Calculated properties

crystal  space group  system  method  remark  result
Zr2O  P-3m1  -  LAK  -  average volume per atom 16.7 Å^3/atom
Cd₂ZnO₂Cl₂  C2/m  -  HSE06 hybrid DFT  -  calculated band gap 3.03 eV
Nb2Fe3Ni  R-3m  spins up-up-down  WC  -  electronic density of states near the Fermi level (within about 0.2 eV) 1.486 states/eV per atom; spin polarisation near the Fermi level 5.60 %; largest on-site spin moment 0.990 Bohr magnetons; ΔE vs. the FM-start solution 86.56 meV per Fe atom
GaB2NSb2  P3m1  -  HISS  -  calculated band gap 0.00 eV
Ti₆AlGa₂N₃  C2/c  -  HSE06 hybrid DFT  doubtful: it includes the strain energy of another functional's geometry  energy measured from that of the C2/m ordering with an unlike-pair fraction of 67% 0.002 meV/atom
YAuOS  Cmme  -  HSE06 hybrid DFT  -  calculated band gap 1.18 eV
Hf₃Si₅Ge  C2  -  r2SCAN meta-GGA  -  compression modulus 141 GPa
Tl₂ZnF₄  I4/mmm  -  GW (G₀W₀@HSE06)  -  calculated band gap 6.28 eV
Sr₂MgTe₃  P3̄m1  P3m1 ordering, 33% unlike pairs  HSE06 hybrid DFT  -  calculated band gap 2.41 eV
Ti₃S₄Te₂  C2/m  -  r²SCAN+D3(BJ)  -  calculated density 4.239 g cm⁻³; average nearest-neighbor distance 2.456 Å; cell length a 14.87 Å; unit cell dimension b 3.460 Å; c-axis length 8.548 Å; β (conventional cell) 110.1 °
PuSi  Pm3̄m  -  r2SCAN meta-GGA  -  formation energy per atom -0.36 eV per atom
Cd₃SnSe₃Te  Amm2  -  HSE06 hybrid DFT  -  electronic density of states near the Fermi level (within about 0.2 eV) 0.112 states/eV per atom
SrCuSe₂  P4/mmm  -  r2SCAN meta-GGA  -  calculated density 5.110 g cm⁻³; average nearest-neighbor distance 2.643 Å; cell length a 4.900 Å; c-axis length 4.183 Å; mean distance between the selenium site and the 2 closest atoms 2.450 Å
Ti₂PtNiSi₂  R3m  -  r2SCAN meta-GGA  -  formation energy per atom -0.92 eV per atom
ZnGaSbS  R3m  -  PET-OMat-S (machine-learned potential)  -  Hill shear modulus 28.38 GPa; VRH-averaged elastic modulus E 71.36 GPa; elastic stiffness constant C11 89.50 GPa; elastic stiffness constant C12 30.74 GPa; elastic stiffness constant C13 23.32 GPa; elastic stiffness constant C33 107.8 GPa
BaMg₂Cu₃  P4/mmm  -  PET-OMat-S (machine-learned potential)  -  Hill shear modulus 18.35 GPa; VRH-averaged elastic modulus E 48.46 GPa; elastic stiffness constant C11 52.42 GPa; elastic stiffness constant C12 40.75 GPa; elastic stiffness constant C13 31.34 GPa; elastic stiffness constant C33 102.7 GPa
NiVO₄  P2/c  under an applied pressure of 6 GPa  r2SCAN meta-GGA  -  net magnetic moment μ 0.17 μ_B/atom
BiSbSe₄  C2/m  -  r²SCAN+D3(BJ)  doubtful: it relaxed to a cell whose proportions differ from the given one's by over 8%  formation energy per atom -0.20 eV per atom
LaFeIrSi₂  I4̄m2  -  r2SCAN meta-GGA  -  average volume per atom 17.0 Å^3/atom
Rb₂TeO₂F₄  I4/m  -  SCAN  -  CBM effective mass 0.90 m_e
Pb₂Zn₃S₅  R3m  under an applied pressure of 3 GPa  PET-OMAD-S (machine-learned potential)  -  average volume per atom 22.7 Å^3/atom
CO₂  Pbcn  -  SG4  -  calculated band gap 6.83 eV
YPd₂Al  P6₃/mmc  (0001) biaxial strain, ε = +2%  r²SCAN+D3(BJ)  -  average volume per atom 18.8 Å^3/atom
Sr₃SnTe₄  Pmm2  under uniaxial strain of +2% in the [001] direction  HSE06 hybrid DFT  -  calculated smallest direct gap 1.312 eV; energy difference ΔE with respect to the unstrained lattice 1.825 meV/atom; uniaxial tensile stress (negative in compression) 0.817 GPa